Simulation summary

crystal  system  theory  remark  core-level Cu 2p3/2 binding energy (from the Fermi level, calibrated to one measured line) [eV]  core-level Cu 2p3/2 binding-energy shift (relative to the substrate's own line) [eV]
bare Cu(111) slab  surface Cu atom (bonded to 9 Cu, and to O of the adsorbate; 0.1 Å above the adsorbate-free surface's top heavy atom; one of 4 alike) beside intact adsorbed O3, θ = 1.14 nm⁻²  PBEsol ΔSCF on r²SCAN+rVV10 geometries  at best metastable, as a reacted form is lower  932.41  -0.41